DFT results

Task: estimate the MACE-MPA-0 (machine-learned potential) result for CoNi3B2 (C2).
Answer: incompressibility 246 GPa

Q: What does GGA-PBE give for Ga3Al3AsP5 (P1) (at 1.5 GPa)?
A: The electron band mass is 0.44 m0.